| Compound | Symmetry | System | Method | Result |
|---|---|---|---|---|
| YNi2P2 | I4/mmm | - | r2SCAN | shear elastic modulus 91 GPa; Young modulus 229 GPa |
| Nb3C | Pmmn | dilute Tc solute | r2SCAN | enthalpy of solution of Tc substituting for Nb 0.25 eV; enthalpy of solution of Tc substituting for Nb at the solubility limit 1.22 eV; relaxation volume of Tc on the Nb site -4.5 Å3 |
| O₃Pb₂Sr | Pnma | (001)-oriented surface | r2SCAN | γ_surf 0.34 J/m^2 |
| InSe₆Y₃ | Cmc2₁ | (221)-oriented surface | r²SCAN+rVV10 | γ_surf 0.62 J/m^2 |